crystal; space group; case; theory; remark; ²⁷Al quadrupolar coupling constant [MHz]; asymmetry of the EFG tensor; ∫(ρ↑ − ρ↓) dV over the atom's Voronoi cell [electrons]; s-projected spin magnetization within the atom's PAW sphere [electrons]; site-projected net spin of p character (PAW sphere) [electrons]; d contribution to the site's PAW-sphere spin magnetisation [electrons]
alpha-Al2O3; R-3c; C on Al's site next to interstitial H, charge +1, spin 1/2, about C1 symmetry, nucleus: Al with 6 O at 1.76 to 2.17 Å, 3.14 Å from the atom with the most spin; HSE; this charge is never the stable one; 8.01; 0.89; 0.007; 0.002; 0.002; 0.001